{"formula": "Fe1 K1 Mo2 O8", "sg": "P-3", "case": "neutral point defect V_Mo, 36-atom simulation cell", "xc": "DD-RSH-CAM", "theoretical largest energy gap near the Fermi level [eV]": 5.093, "theoretical E_LUMO − E_HOMO [eV]": 5.093, "total magnetic moment per cell [μB]": 15, "maximum site-projected spin moment [μB]": 4.417}
{"formula": "Zn2Si2P3As", "sg": "C2", "case": "Ge substituting for As, 1 in 4", "xc": "HSE03", "theoretical largest energy gap near the Fermi level [eV]": 0.857, "theoretical E_LUMO − E_HOMO [eV]": 0.270, "total magnetic moment per cell [μB]": 0.998, "maximum site-projected spin moment [μB]": 0.263}